Computed values

According to HSE06, tetragonal lead(II,IV) oxide has a formation energy per atom of -0.97 eV per atom. Experimentally, Pb3O4 (P42/mbc) has a formation enthalpy of -734.7 kJ/mol (tetragonal, 298 K).